Computed values

With ωB97M-V/SMD//B3LYP-D4, we obtain for the 2nd TS of Al-P scission in AlP wet etching (etchant H3PO4, water solvent, cluster model AlCl2(H2O)-PH2) (3 further explicit waters, etchant at 1 mol/L, a path on which the metal first binds the new group; at this point: Al-O forms) (remark: the vibrations don't confirm a saddle) a WBI of the Al–P bond to the leaving group of 0.49, a charge of the central Al in Knizia's intrinsic atomic orbital scheme of 1.09 e, an IAO charge on the leaving P of 0.23 e and a Wiberg index of the developing Al···O bond of 0.05.
With HSE06-D3(BJ)//r2SCAN+rVV10, we obtain for the reaction Ga(C2H5)3(g) → Ga(C2H5)2* + C2H5* (dissociative adsorption; Ga(C2H5)2 goes to the N atom and C2H5 to the Al atom) at two bonded surface atoms (bare Al and bare N) on clean (11-20) AlN (computational cell spanning 1.07 nm^2) (remark: its k-points omit Γ, so the gap may be too wide) a calculated electronic gap of the thin slab model with its surface states prior to the reaction step of 4.75 eV, an E_HOMO (slab, vs. vacuum, before reaction) of -6.55 eV, a lowest unoccupied orbital energy of the unreacted slab on the vacuum scale of -1.80 eV, a calculated band gap of the thin slab at the transition state (surface states included) of 4.45 eV and a calculated post-reaction bandgap of the thin slab with surface states included and the products still adsorbed of 4.06 eV.